Calculated properties

crystal	case	method	remark	stable defect charge with Fermi energy at the valence band top of β-Ga2O3 [e]	ground-state charge q at the n-type limit (E_F = CBM) of β-Ga2O3 [e]
W on Ga's site near the interface of amorphous SiO2 on β-Ga2O3(-201)	2.6 Å into β-Ga2O3 from interface 1	r2SCAN	one site in one model; shallow levels aren't counted	3	1
interstitial H near the interface of non-crystalline Al2O3 on β-Ga2O3(-201)	4.3 Å into the β-Ga2O3 from interface 1, bonded to 1 O at charge +1, bonded to 2 Ga at charge -1	HISS	one site in one model; shallow levels aren't counted	1	-1